First-principles data

hybrid DFT (HSE06) run on WRh2Cu, (100) slab, about 8 Å thick ({110} on the underlying tetragonal axes) finished: calculated energy band gap = 0.00 eV
hybrid DFT (HSE06) run on Lu2ZrTiO7 in Imma finished: calculated energy band gap = 4.12 eV
hybrid DFT (HSE06) run on Cu2ZnSnSeSTe2 in No. 8 finished: calculated energy band gap = 0.35 eV
r2SCAN+SOC run on Zr3NbBi in No. 12, (001)-oriented surface, 11.0 Å film finished: calculated energy band gap = 0.00 eV